We ran r²SCAN on a Zn atom (bonded to 4 O; 2.91 Å from the defect) at interstitial H (charge +1; as a hydroxyl; nearest metals Ga at 2.4 Å, In at 2.6 Å, In at 2.8 Å, Zn at 2.9 Å and Ga at 3.1 Å) in amorphous InGaZnO4 (cooled at 270 K/ps) (remark: not checked against measurements; a learned potential made the glass; without the cell's charged background, about 0.2 eV higher per unit of positive charge; with the core hole its sign may differ) and found that its initial-state Zn 1s binding-energy shift (relative to its element's mean in the defect-free film) is -0.59 eV and its initial-state Zn 1s binding-energy shift (relative to the same atom without the defect) is -0.01 eV. When the aqueous cleavage of the Si-O bond of Si(CH=CH2)(OH)2-OSiH3 (a cluster model of a low-k film or a silane's monolayer) by water (3 further explicit waters, in pure water, associative path) is calculated with LC-ωPBE-D3(BJ)/SMD//B3LYP-D4 (remark: this method missed its lab check; the change with temperature is unreliable), the log10 of the Eyring rate per bond in s⁻¹ (80 °C, in pure water) is -3.5 and the log10 of the Eyring rate per bond in s⁻¹ (160 °C, in pure water) is -2.3. We ran r2SCAN+rVV10 on wurtzite AlN with Be on 25% of the cation sites and Ti on 25% of the cation sites (stress-free, one quasi-random Al24Be12Ti12N48 cell) and found that its mean Born effective charge of N (perpendicular to c) is -2.72 e and its mean Born effective charge of N (along c) is -2.96 e. We ran DD-PBE0 + transition-state theory with r2SCAN prefactors on V_O in a-In-Ga-O (In:Ga = 2:1) (180-atom sample no. 2) (remark: a learned potential made the glass; not checked against measurements; the highest saddle's energy is only estimated) and found that its log10 of the defect's diffusivity in cm²/s (charge +2, at 100 °C) is -18.4, its log10 of the defect's diffusivity in cm²/s (charge +2, at 200 °C) is -14.7, its log10 of the defect's diffusivity in cm²/s (charge +2, at 300 °C) is -12.3 and its log10 of the defect's diffusivity in cm²/s (charge +2, at 400 °C) is -10.7. We ran r2SCAN+rVV10 on La_Hf at the 180° domain wall on (100) in polar orthorhombic HfO2 (space group Pca2_1) (with the tetragonal pattern kept and the polar layers in register, charge -1, defect at (0, 0, 0) of the non-polar parent's cell, one defect per 51 Å² of wall) (remark: not checked against measurements; the wall slides freely from some places; the fixed cell favours places midway through a step; uncorrected for its images' field, which can attract the wall) and found that its binding energy to the wall (positive if they attract) is 0.183 eV. When the dissociative attachment process e + BH(NH2)2 → H + B(NH2)2⁻ in the gas phase is calculated with B2GP-PLYP-D3(BJ)//ωB97X-D3(BJ) (remark: not checked against measurements), the thermochemical threshold energy at 0 K is 4.52 eV. We ran r2SCAN-D4/SMD//B3LYP-D4 with 12 explicit outer waters on the acid dissociation [GaCl3(H2O)] ⇌ [GaCl3(OH)]⁻ + H⁺ in water (remark: the same calculation in ωB97M-V/SMD missed its lab check; the method's mean absolute error on like measurements is 2.6 log units) and found that its pKa at 25 °C is 1.2. When the reaction SiH3(NiPr2) → SiH3* + NiPr2* (SiH3(NiPr2) = (diisopropylamino)silane) at a full inhibitor layer of butanethiol (bound by BuSH → C4H9S* + ½ H2; 5.7 per nm²) on clean ruthenium (0001) surface (1.57 nm² cell, gas at 10 Pa) is calculated with transition-state theory on optB88-vdW//r2SCAN+rVV10 (remark: not checked against measurements; from a constrained structure, not a true saddle; the inhibitors move aside, over an unknown barrier; with estimated vibrations), the log10 of the rate constant of the reaction from the adsorbed state in s⁻¹ (250 °C) is -42.1. We ran harmonic transition-state theory on r2SCAN+rVV10//rev-vdW-DF2 on the reaction HF* → F* + H* on Mo(110) (remark: the same calculation in rev-vdW-DF2 missed its lab check on barriers) and found that its log10 of the forward rate constant in s⁻¹ (200 °C) is 12.1, its log10 of the forward rate constant in s⁻¹ (300 °C) is 12.1, its log10 of the forward rate constant in s⁻¹ (400 °C) is 12.1, its log10 of the backward rate constant in s⁻¹ (300 °C, per site at unit coverages) is -3.4 and its log10 of the reaction probability per collision from the gas (300 °C) is 0.0. When aqueous Si-O scission with NH3 as the etching species (Si(OSiH3)2(OH)-OSiH3 cluster for SiO2) (3 further explicit waters, etchant at 1 mol/L, associative path) is calculated with LC-ωPBE-D3(BJ)/SMD//B3LYP-D4 (remark: this method missed its lab check), the Gibbs energy of the third intermediate relative to the separated reactants (adduct, 25 °C) is 93.1 kJ/mol, the Gibbs energy of the fourth intermediate relative to the separated reactants (adduct, 25 °C) is 94.1 kJ/mol, the Gibbs energy of the fourth transition state relative to the separated reactants (Si-O breaks, 25 °C) is 96.3 kJ/mol and the Gibbs energy of the product complex relative to the separated reactants (25 °C) is 53.9 kJ/mol. When the reaction SiH3I* → SiH3* + I* on Si-terminated ZrSi2(021) (axes c < a < b) is calculated with harmonic transition-state theory on r2SCAN+rVV10//rev-vdW-DF2 (remark: the same calculation in rev-vdW-DF2 missed its lab check on barriers), the log10 of the forward rate constant in s⁻¹ (200 °C) is 12.0, the log10 of the forward rate constant in s⁻¹ (300 °C) is 12.0, the log10 of the forward rate constant in s⁻¹ (400 °C) is 12.1, the log10 of the backward rate constant in s⁻¹ (300 °C, per site at unit coverages) is -5.1 and the log10 of the reaction probability per collision from the gas (300 °C) is -0.2. When the reaction Nb(Cp)* → Nb(cyclo[CCHCHCHCH])* + H* on Si-terminated NbSi2(10-12) is calculated with RPBE//rev-vdW-DF2 (remark: the barrier may be too low, as DFT didn't follow the whole path), the activation barrier from the adsorbed reactant is 1.77 eV. We ran HISS on a Ga dangling bond (backed by two As and one O) near the interface of Al2O3 on cation-terminated In0.5Ga0.5As(001) (0.5 Å into the In0.5Ga0.5As from interface 2, the lower cation-terminated (001) face of In0.5Ga0.5As against Al2O3, total charge 0, reaction: Ga-H + H2O → Ga-OH + H2) (remark: one path at one site in one model; an end point may not be fully relaxed; more than one step, with one saddle converged; the path dips below its end; the products have a lower arrangement; not checked against measurements) and found that its reverse barrier is 0.46 eV. When IrSiZr [Pnma, No. 62] (r2SCAN structure, axes b < a < c) is calculated with LAK + Boltzmann transport with a constant relaxation time (remark: the same calculation in r2SCAN missed its lab check on Hall coefficients for a constant mean free path; the mean Hall coefficient's sign depends on the scattering that is assumed), the ordinary weak-field Hall coefficient at 295 K (negative if electron-like) (field along a) is -0.698 ×10⁻¹⁰ m³/C, the ordinary weak-field Hall coefficient at 295 K (negative if electron-like) (field along b) is 1.12 ×10⁻¹⁰ m³/C, the ordinary weak-field Hall coefficient at 295 K (negative if electron-like) (field along c) is -2.11 ×10⁻¹⁰ m³/C and the ordinary weak-field Hall coefficient at 295 K (negative if electron-like) (averaged over directions) is -0.563 ×10⁻¹⁰ m³/C. We ran HSE06 ΔSCF on r2SCAN+rVV10 geometries on a Si atom (in C3H9Si; bonded to 3 C, and to O of the surface) of the adsorbed product of the step O-H* + SiMe3(NMe2) → O-SiMe3* + HNMe2 on α-cristobalite SiO2(101) with 2.4 OSiMe3 and 2.4 OH per nm² (coverage 0.61 per nm²) (remark: its lab check passed, but had no case like this; one of several forms of this termination; the product may have lower forms) and found that its core-level Si 2p3/2 binding energy (from the vacuum level of the adsorbate-free surface, calibrated to one measured line) is 105.69 eV and its core-level Si 2p3/2 binding-energy shift (relative to the substrate's own line) is -2.18 eV. We ran rev-vdW-DF2 on chd adsorbed on Si/Ti-terminated C54-TiSi2(131) (axes a < b < c) (chd: 1,3-cyclohexadiene) (remark: this method missed its lab check on binding energies) and found that its harmonic free energy of adsorption at 10 Pa (200 °C) is -0.48 eV, its harmonic free energy of adsorption at 10 Pa (300 °C) is -0.20 eV and its harmonic free energy of adsorption at 10 Pa (400 °C) is 0.08 eV. We ran rev-vdW-DF2 on the TaSi2(10-12) slab with one N atom substituted at the Ta site 4.2 Å below its Si-terminated surface (N relaxes off the site) (remark: this method missed its lab check on pure metals) and found that its substitution energy (N taken from gaseous NH3 minus 3/2 H2, Ta returned to solid Ta) is 4.77 eV. We ran PBE0-D3(BJ)//ωB97X-D3(BJ) on dissociative electron attachment to gas-phase TiF2(NH2) yielding F⁻ and TiF(NH2) (remark: not checked against measurements) and found that its thermochemical threshold energy at 0 K is 3.15 eV. When the Ru impurity in a Σ3 [1-10](112) symmetric tilt boundary of FCC Cu (substituting for Cu, 6.39 solute atoms per nm²) is calculated with r²SCAN, the shortest Ru-Cu distance is 2.52 Å, the shortest Ru-Ru distance is 2.53 Å, the Bader charge of the Ru solute is -0.15 e and the expansion normal to the boundary, relative to the clean one is 0.09 Å. When perovskite LaLuO3 (stress-free, space group Pnma, pseudocubic axes a ≤ b ≤ c, single domain at 0 K and fixed strain) is calculated with r2SCAN+rVV10 with PBEsol's Born charges and ε∞, the static permittivity along a is 32.4, the static permittivity along b is 27.4 and the static permittivity along c is 27.4. When 1,2,4-triazole adsorbed on hydroxylated α-Al2O3(0001), with 15.3 bridging OH per nm² (coverage 0.73 per nm², intact) is calculated with r2SCAN+rVV10 (remark: not checked against measurements), the adsorption energy (negative if bound) is -0.85 eV. We ran transition-state theory with Eckart tunneling on PW6B95-D3(BJ)//ωB97X-D3(BJ) on the gas-phase protolysis Rh(C2H4)2Cp + HCOOH → Rh(C2H4)2(HCOO) + CpH (remark: the same calculation in ωB97M-V missed its lab check on rates; part of the path wasn't followed, so the barrier may be higher) and found that its log10 of the rate constant in cm³ molecule⁻¹ s⁻¹ (100 °C, high-pressure limit) is -30.5, its log10 of the rate constant in cm³ molecule⁻¹ s⁻¹ (200 °C, high-pressure limit) is -27.4, its log10 of the rate constant in cm³ molecule⁻¹ s⁻¹ (300 °C, high-pressure limit) is -25.3 and its log10 of the rate constant in cm³ molecule⁻¹ s⁻¹ (400 °C, high-pressure limit) is -23.8. We ran rev-vdW-DF2 on cyclo[C(CCH2)CHCHCHCH] on Ni-terminated δ-Ni2Si(100) (axes b < a < c) and found that its zero-point energy change on adsorption is 0.02 eV, its net Bader charge on the adsorbate is -0.57 e, its work function change on adsorption (one adsorbate per 1.05 nm²) is -0.55 eV and its highest harmonic wavenumber of the adsorbate is 3129 cm-1. We ran GGA-PBEsol on rock salt-type GaN:Ca,Zr (16.7% Ca, 16.7% Zr, relative to all cations) (stress-free, one quasi-random Ga32Ca8Zr8N48 cell) (remark: the same calculation in HSE06 missed its lab check) and found that its calculated band gap (counting any defect levels) is 1.52 eV. We ran HSE06 on r2SCAN geometries on a Zn atom (neighbours O at 1.99, 2.02 and 2.04 Å; H at 1.71 Å; nearest metal Zn at 2.90 Å; 1.71 Å from the defect) at an O vacancy holding one H (charge 0; as H on metal; the missing O was bonded to 2 Ga and 2 Zn; nearest metals Ga at 1.9 Å, Zn at 2.1 Å, Ga at 2.1 Å, Zn at 3.2 Å and Ga at 3.2 Å) in amorphous gallium-zinc oxide (2:1 Ga:Zn) (remark: a learned potential made the glass; this form is never the stable one in HSE06) and found that its net s spin on the atom (in its PAW sphere) is 0.011 electrons, its net p spin on the atom (in its PAW sphere) is 0.011 electrons and its net d spin on the atom (in its PAW sphere) is 0.004 electrons. When gaseous RuOF2⁺ (quartet, cation of: difluorooxoruthenium) is calculated with ωB97X-D3(BJ) (remark: a ground state's spin is unsure), the zero-point energy is 0.201 eV. When the aqueous cleavage of the Si-O bond of Si(OSiH3)2(CH3)-OSiH3 (a cluster model of a low-k organosilicate) by water (helped by H2PO4⁻) (3 further explicit waters, etchant at 1 mol/L, associative path) is calculated with PBE0-D3(BJ)/SMD//B3LYP-D4 (remark: this method missed its lab check; in ωB97M-V/SMD it lies below a neighboring minimum, so is no barrier from that side), the Gibbs energy of the second transition state relative to the separated reactants (H transfer, 25 °C) is 72.1 kJ/mol. We ran harmonic transition-state theory on RPBE//rev-vdW-DF2 on surface decomposition of COH* to CO* + H* on the Si termination of tetragonal-phase WSi2(112) (remark: a lower minimum than the products' lies just after the saddle) and found that its log10 of the backward rate constant in s⁻¹ (300 °C, per site at unit coverages) is 0.9. When CHCHO(a) → HCO(a) + CH(a) on the rhodium (211) surface is calculated with harmonic transition-state theory on RPBE//rev-vdW-DF2, the log10 of the forward rate constant in s⁻¹ (200 °C) is 2.3, the log10 of the forward rate constant in s⁻¹ (300 °C) is 4.1, the log10 of the forward rate constant in s⁻¹ (400 °C) is 5.4 and the log10 of the backward rate constant in s⁻¹ (300 °C, per site at unit coverages) is 3.5. We ran RPBE on Si [Fd-3m, No. 227] (in tension along [221], other stresses relaxed) and found that its true tensile stress (at 1% tensile strain) is 1.62 GPa, its true tensile stress (at 2.5% tensile strain) is 3.97 GPa, its true tensile stress (at 5% tensile strain) is 7.57 GPa, its true tensile stress (at 7.5% tensile strain) is 10.8 GPa, its true tensile stress (at 10% tensile strain) is 13.5 GPa and its true tensile stress (at 12.5% tensile strain) is 15.7 GPa. When the reaction O(surface) + 1/2 S2(g) → S(surface) + 1/2 O2(g) on rearranged form of bare β-Ga2O3(010), after replacing 5.1 O per nm² by S (1.37 nm² cell) is calculated with RPBE//r2SCAN+rVV10 (remark: not checked against measurements), the mean reaction energy (from zero up to this coverage) is 0.71 eV. We ran rev-vdW-DF2 with HSE06 band edges on Na on Nb's site in ferroelectric LiNbO3 [R3c] (with the pure elements as reservoirs) (remark: not checked against measurements) and found that its formation energy with Fermi level in mid gap is 8.19 eV and its most stable charge with Fermi level in mid gap is -4 e.